Computed values

When MnFeIr6 intermetallic (space group P4/mmm) is calculated with PBEsol (remark: doubtful), the mass density is 19.70 g/cm^3 and the ⟨dNN⟩ is 2.647 Å.
When Ca4MgTe4S (space group Immm) is calculated with r2SCAN, the mass density is 4.078 g/cm^3, the ⟨dNN⟩ is 2.993 Å, the lattice constant a is 4.292 Å, the cell parameter along the b axis is 6.303 Å, the cell parameter along the c axis is 21.89 Å and the average bond length from S to its 6 closest atoms is 2.959 Å.
When Nb16ZrV intermetallic (space group C2/m) is calculated with r2SCAN, the mass density is 8.361 g/cm^3, the ⟨dNN⟩ is 2.826 Å, the lattice constant a is 10.39 Å, the cell parameter along the b axis is 9.892 Å, the cell parameter along the c axis is 6.612 Å and the β angle of the conventional unit cell is 107.9 deg.
When Co3Si4 (space group C2/m) is calculated with r2SCAN, the mass density is 5.564 g/cm^3, the ⟨dNN⟩ is 2.289 Å, the lattice constant a is 10.80 Å, the cell parameter along the b axis is 3.563 Å, the cell parameter along the c axis is 4.606 Å and the β angle of the conventional unit cell is 103.2 deg.
We ran r2SCAN+D3(BJ) on VSeSH (space group Pm) and found that its mass density is 4.812 g/cm^3, its ⟨dNN⟩ is 2.129 Å, its lattice constant a is 5.502 Å, its cell parameter along the b axis is 3.179 Å, its cell parameter along the c axis is 6.654 Å and its β angle of the conventional unit cell is 104.9 deg.
When ordered Sr0.5Ca0.5InAlTe0.5Se3.5 (space group P1) is calculated with HSE06, the mass density is 4.489 g/cm^3, the ⟨dNN⟩ is 2.558 Å, the lattice constant a is 6.624 Å, the cell parameter along the b axis is 7.796 Å, the cell parameter along the c axis is 7.821 Å and the average bond length from Te to its 2 closest atoms is 2.693 Å.
We ran r2SCAN on ordered CsKTe0.5Se0.5 (space group Imma) and found that its mass density is 3.455 g/cm^3, its ⟨dNN⟩ is 3.455 Å, its lattice constant a is 7.689 Å, its cell parameter along the b axis is 7.779 Å, its cell parameter along the c axis is 17.69 Å and its average bond length from Se to its 9 closest atoms is 3.678 Å.
When ordered RbKAgAs0.75P0.25 (space group Cm) is calculated with HSE06, the mass density is 3.888 g/cm^3, the ⟨dNN⟩ is 2.986 Å, the lattice constant a is 12.79 Å, the cell parameter along the b axis is 12.31 Å, the cell parameter along the c axis is 7.987 Å and the β angle of the conventional unit cell is 126.4 deg.
We ran rev-vdW-DF2 on MoOICl3 (space group P1) and found that its mass density is 3.834 g/cm^3, its ⟨dNN⟩ is 2.187 Å, its lattice constant a is 3.881 Å, its cell parameter along the b axis is 6.367 Å, its cell parameter along the c axis is 6.581 Å and its mean nearest-neighbour distance of Cl is 2.315 Å.
We ran r2SCAN on HfNb3In2 intermetallic (space group P1) and found that its mass density is 9.661 g/cm^3, its ⟨dNN⟩ is 2.859 Å, its lattice constant a is 5.894 Å, its cell parameter along the b axis is 5.898 Å, its cell parameter along the c axis is 7.253 Å and its average bond length from Nb to its 10 closest atoms is 2.982 Å.
When KV2Br2Cl4 (space group C2) is calculated with r2SCAN, the mass density is 2.923 g/cm^3, the ⟨dNN⟩ is 2.532 Å, the lattice constant a is 6.538 Å, the cell parameter along the b axis is 11.00 Å, the cell parameter along the c axis is 7.004 Å and the β angle of the conventional unit cell is 93.54 deg.
When AuBO2 (space group C2/c) is calculated with HSE06+D3, the mass density is 7.429 g/cm^3, the ⟨dNN⟩ is 1.623 Å, the lattice constant a is 5.952 Å, the cell parameter along the b axis is 9.371 Å, the cell parameter along the c axis is 4.086 Å and the β angle of the conventional unit cell is 109.9 deg.